formula; space group; system; functional; calculated energy gap [eV]
Cd2SeTe; P3m1, trigonal; +1.5% biaxial strain in the (0001) plane; PBE+D3; 0.3
In2Ga2As3Sb; Pm; +2% biaxial strain in the (001) plane; mBJ; 0.2